DFT results

Q: What does r²SCAN give for Co3Ge2 (Pnma)?
A: The calculated band gap is 0.00 eV.

Task: estimate the GGA-PBEsol result for CsYZnS3 (Cmcm).
Answer: density ρ 4.04 g/cc

Q: What does r²SCAN+rVV10 give for CuPdCl4 (Pbam)?
A: The bulk modulus B is 22 GPa.

Task: estimate the r²SCAN+rVV10 result for NaAu (sodium auride) (P63/mmc).
Answer: E_f -0.22 eV/atom

Task: estimate the G0W0@r²SCAN, with spin-orbit coupling where it matters, averaged at 300 K, over all directions result for ZnAlBiTe (R3m) (start: r²SCAN, carriers: holes).
Answer: direction-averaged hole mass from G0W0 0.13 m0

Task: estimate the r²SCAN+rVV10, from the optical spectrum result for K2Cu3Se3 (P4/nmm).
Answer: plasma frequency of the Drude term 2.15 eV

Task: estimate the r²SCAN result for BePtS2 (P-4m2).
Answer: shear modulus 45 GPa and Young's modulus 120 GPa

Q: What does G0W0@r²SCAN (with r²SCAN's spin-orbit coupling added) give for beta-tellurium trioxide?
A: The smallest vertical gap minus band gap by single-shot GW including spin-orbit effects is 0.02 eV.

Task: estimate the Boltzmann equation in PET-MAD, on a structure that the potential relaxed and DFT didn't result for Cu2BeTiSe4 (I-4) (temperature: 300).
Answer: relative weight of the Wigner coherence term in κ_lat at room temperature (BTE with an ML interatomic potential) 2.71 %, 4-phonon scattering normalised by total scattering for heat-transporting modes at room temperature (phonon Boltzmann equation, MLFF) 18.8 %, Λ50 at room temperature (phonon BTE, MLIP) 74.9 nm, lattice thermal conductivity along the a axis at room temperature from the Boltzmann transport equation with a machine learning interatomic potential 3.11 W/(m·K), lattice thermal conductivity along the b axis at room temperature from the Boltzmann transport equation with a machine-learning potential 3.11 W/(m·K) and lattice contribution to the c-axis thermal conductivity at room temperature from Boltzmann transport theory with a machine learning potential (MLP) 3.39 W/(m·K)

Q: What does r²SCAN give for Ca3La7Ce3N13 (R3)?
A: The net magnetic moment μ is 0.00 μB/atom.

Q: What does r²SCAN+rVV10 give for Os2O2Br5 (Cmmm)?
A: The E_f is -0.45 eV/atom.

Q: What does HSE give for ZrSnTe3 (Pnma)?
A: The net magnetic moment μ is 0.00 μB/atom.

Q: What does r²SCAN give for the (010) Na2NiF4 surface (Pbam)?
A: The surface formation energy is 0.69 J/m2.

Task: estimate the r²SCAN+rVV10 result for the (100) surface plane of ZnGeAs2 (zinc germanium arsenide) (Pbam).
Answer: surface formation energy 0.42 J/m2

Q: What does r²SCAN give for YNiAlSi (Cmcm) (spin-orbit: if heavy)?
A: The lowest principal value of ρe-ph at room temperature from r2SCAN with any correction for spin-orbit interaction is 13.88 micro-ohm cm, the resistivity anisotropy ρ_max/ρ_min (r2SCAN, with any spin-orbit correction) is 2.33, the r2SCAN Ziman electron-phonon resistivity at 77 K, SOC-corrected where applicable is 2.43 micro-ohm cm, the d ln ρe-ph/dT at room temperature (r2SCAN, SOC-corrected where applicable) is 0.382 % per K, the Drude momentum relaxation time of electrons at room temperature in r2SCAN, with any spin-orbit coupling correction included is 10.8 fs and the plasma frequency ωp (r²SCAN, with any spin-orbit correction) is 4.90 eV.

Q: What does r²SCAN+rVV10 give for the (10-1) Nb5Sn2Te2 surface (C2/m)?
A: The workfunction is 4.01 eV.

Task: estimate the r²SCAN result for Mg7Ga3 (P63mc).
Answer: shear modulus 22 GPa and Young's modulus 57 GPa

Q: What does G0W0 with spin-orbit coupling give for TlAlTe2 (I4/mcm)?
A: The calculated band gap is 1.22 eV.

Task: estimate the r²SCAN result for La5Mg3N7 (P63/mmc).
Answer: cell volume per atom 16.7 Å^3/atom

Q: What does r²SCAN+rVV10 with the gap of HSE06, with independent particles give for wurtzite beryllium selenide?
A: The max. principal optical refractive index extrapolated to zero photon energy is 2.38 and the oscillator energy in the single-oscillator model of refractive index dispersion is 7.6 eV.

Task: estimate the Boltzmann equation in PET-MAD, on a structure that the potential relaxed and DFT didn't result for MgSnN2 (P-4m2) (temperature: 300).
Answer: average lattice thermal conductivity at room temperature from the Boltzmann transport equation with a machine-learned potential 79.76 W/(m·K), maximum directional lattice thermal conductivity κ_lat at room temperature (BTE with MLIP force constants) 91.88 W/(m·K), phonon thermal conductivity κph in the direction where it is lowest, from the Boltzmann equation with an ML potential at room temperature 55.53 W/(m·K), anisotropy factor κ_lat(max)/κ_lat(min) at room temperature from the BTE with MLIP force constants 1.65, κL,avg (300 K, isotopically pure, BTE, MLIP) 98.85 W/(m·K) and mode-averaged relative phonon linewidth ⟨Γ/ω⟩ (MLFF + BTE, 300 K) 0.31 %

Q: What does r²SCAN+rVV10 give for Hg(IO3)2 (mercuric iodate) (P21)?
A: The calculated minimum vertical gap between the valence and conduction bands is 3.21 eV.

Task: estimate the r²SCAN result for TiNbC2 (R-3m) (spin-orbit: if heavy).
Answer: 300 K resistivity of 8-nm-wide square nanowires from r2SCAN, corrected for spin-orbit interaction where applicable 32.7 micro-ohm cm

Task: estimate the GGA-PBEsol result for Cu21OTe16 (Pm) (wavelength: 633, thickness: 10).
Answer: minimum principal-axis plasma energy ħω_p,min 1.67 eV, intermediate-to-maximum principal plasma frequency ratio 0.87, spectral reflectance at 633 nm 31 %, −ε1/ε2 at 633 nm 0.00, L* colour parameter 62 and a* 2